Computed values

When a neutral Ge vacancy (site 1 of 4) in Ba3Ir4Ge16 (space group Fmmm) (46-atom cell) is calculated with optPBE-vdW, the density of states within about 0.4 eV of the Fermi level is 0.407 states/eV per atom. When TiTa2 (space group I4/mmm) is calculated with PBEsol, the density of states within about 0.4 eV of the Fermi level is 1.588 states/eV per atom. When V_Pd× in monoclinic Y2Pd2Ga3 (space group C2/m) (supercell of 28 atoms) is calculated with HSE12s, the density of states within about 0.4 eV of the Fermi level is 0.482 states/eV per atom. When Vac_Mo× (site 1 of 4) in monoclinic V3Mo5N8 (space group P2/m) (supercell of 32 atoms) is calculated with r²SCAN, the density of states within about 0.4 eV of the Fermi level is 0.405 states/eV per atom. When C_N (next to 6 Nb) in hexagonal ordered Ta0.6Nb0.4N (space group P-6m2) (20% C-doped) is calculated with r²SCAN, the density of states within about 0.4 eV of the Fermi level is 0.299 states/eV per atom. We ran LDA on B_N (site 1 of 2) in hexagonal Cr2N (16.7% B-doped) and found that its density of states within about 0.4 eV of the Fermi level is 1.091 states/eV per atom. We ran r²SCAN on cubic IrCoGa2 (space group Fm-3m) and found that its density of states within about 0.4 eV of the Fermi level is 0.377 states/eV per atom, its spin polarisation near the Fermi level is 19.95 % and its largest spin moment on one atom is 1.052 μB. We ran r2SCAN+SOC on Cd substituting for Au in Sr2AuGa4Ge3 (space group P-4m2) (1 in 4) and found that its density of states within about 0.4 eV of the Fermi level is 0.287 states/eV per atom. When rhombohedral Mo2CrMn3 (space group R-3m) is calculated with r²SCAN, the density of states within about 0.4 eV of the Fermi level is 1.246 states/eV per atom. We ran HSE06 on Ta substituting for Zr (12-fold site) in Zr6SiSb2 (space group P31m) (1 in 18) and found that its density of states within about 0.4 eV of the Fermi level is 0.494 states/eV per atom. When Ge substituting for Ga in CaScGa (space group P4/nmm) (1 in 8) is calculated with r²SCAN (remark: doubtful: the average over energy may be far from the value at the Fermi level itself, and can even change the other way), the density of states within about 0.4 eV of the Fermi level is 0.497 states/eV per atom. When Ta9AsTe17 (space group Cm) is calculated with rMS-RPBEl, the density of states within about 0.4 eV of the Fermi level is 0.388 states/eV per atom. We ran PBEsol on tetragonal Ti4AuGa3 (space group P4/mmm) and found that its density of states within about 0.4 eV of the Fermi level is 0.799 states/eV per atom. When tetragonal Pt9NiSi5 (space group I-4m2) is calculated with vdW-DF2, the density of states within about 0.4 eV of the Fermi level is 0.320 states/eV per atom. We ran PBEsol on Bi_P× in triclinic Ba5Bi2P (space group P-1) (supercell of 32 atoms) and found that its density of states within about 0.4 eV of the Fermi level is 0.603 states/eV per atom. We ran r2SCAN+rVV10 on Ga_Al (site 8 of 15) in orthorhombic Co4Al13 (space group Pnnm) (sublattice concentration 1/78) and found that its density of states within about 0.4 eV of the Fermi level is 0.292 states/eV per atom. When V_Ca× in tetragonal CaGa3Al (space group I4mm) (supercell of 25 atoms) is calculated with AM05, the density of states within about 0.4 eV of the Fermi level is 0.294 states/eV per atom. When monoclinic NbMoB (space group P21/m) is calculated with PBEsol, the density of states within about 0.4 eV of the Fermi level is 0.388 states/eV per atom. When V_Si× in tetragonal ScCu6Si2 (space group P4/mmm) (supercell of 36 atoms) is calculated with SG4, the density of states within about 0.4 eV of the Fermi level is 0.372 states/eV per atom. When Zn substituting for Cu (site 1 of 3) in Cu3Mo2O9 (space group P-1) (1 in 6) is calculated with PBEsol, the density of states within about 0.4 eV of the Fermi level is 0.178 states/eV per atom, the spin polarisation near the Fermi level is -1.72 %, the net spin moment of the cell is 4.971 μB and the largest spin moment on one atom is 0.606 μB. When V_Cu× (site 1 of 3) in rhombohedral Ag4Cu3 (space group R3m) (supercell of 28 atoms) is calculated with PBEsol, the density of states within about 0.4 eV of the Fermi level is 0.279 states/eV per atom. We ran HSE06 on Zn_Zr× in cubic ordered Hf0.5Zr0.5Zn2 (space group F-43m) (supercell of 24 atoms) and found that its density of states within about 0.4 eV of the Fermi level is 0.584 states/eV per atom. We ran HSE06 on monoclinic Ti5Ru8Al3 (space group P2/m) and found that its density of states within about 0.4 eV of the Fermi level is 0.282 states/eV per atom. We ran rVV10 on V_Se× (site 3 of 7) in monoclinic TiPt3SSe7 (space group Cm) (supercell of 24 atoms) (remark: doubtful: it relaxed to a cell whose proportions differ from the given one's by over 8%) and found that its density of states within about 0.4 eV of the Fermi level is 0.408 states/eV per atom. When orthorhombic La2MnRh3Sb4 (space group C222) is calculated with r²SCAN, the density of states within about 0.4 eV of the Fermi level is 0.455 states/eV per atom, the spin polarisation near the Fermi level is -2.25 % and the largest spin moment on one atom is 4.074 μB. We ran LDA on In_Sn in tetragonal Ti4CoSn (space group P4/mcc) (sublattice concentration 1/4) and found that its density of states within about 0.4 eV of the Fermi level is 1.383 states/eV per atom. When Y_Au in A15 V3Au (space group Pm-3n) (sublattice concentration 1/8) is calculated with LDA, the density of states within about 0.4 eV of the Fermi level is 1.402 states/eV per atom. When Ti_Te× (next to 2 Ni and 2 Ti) in monoclinic TiNi2Te3 (space group P21/m) (supercell of 24 atoms) is calculated with r²SCAN, the density of states within about 0.4 eV of the Fermi level is 0.765 states/eV per atom. When NaCl-type PuP is calculated with PBEsol, the density of states within about 0.4 eV of the Fermi level is 2.851 states/eV per atom, the spin polarisation near the Fermi level is 94.10 %, the highest zone-centre vibration of the computed cell is 251.9 cm⁻¹ and the largest spin moment on one atom is 4.503 μB. Experimentally, PuP (Fm-3m) has an ordered moment of 0.77 μB (NaCl type, for Pu, neutron diffraction). We ran PBEsol on hexagonal Ti5Si3 and found that its density of states within about 0.4 eV of the Fermi level is 0.694 states/eV per atom. We ran HSE06 on Ag substituting for Rh in Rh6B2Sn3Bi2 (space group P-62m) (1 in 12) and found that its density of states within about 0.4 eV of the Fermi level is 0.373 states/eV per atom. We ran HSE06 on Nb_V× in trigonal NbVP (space group P31m) (supercell of 27 atoms) and found that its density of states within about 0.4 eV of the Fermi level is 0.426 states/eV per atom.